Simulation summary

- Pt2Br5ClI2 (Cm): HISS+SOC (remark: doubtful: it includes the strain energy of another functional's geometry) alloy formation enthalpy from the C2/m parent compounds PtCl3I and PtBr3I 12.45 meV per atom